{"formula": "a single Cu adatom on Mo(110) with Mg in a quarter of its top layer", "xc": "r2SCAN+rVV10", "remark": "the added element's arrangement is assumed", "shortest adatom–Mo bond length at the saddle point of the hop with the lowest activation energy [Å]": 2.34, "height h at the TS of the most favorable hop, above the top atom of the clean surface [Å]": 1.57, "q_Bader at the saddle point of the easiest hop [e]": -0.41, "magnitude of the adatom's Hirshfeld spin moment at the transition state of the lowest-barrier hop [μB]": 0.00}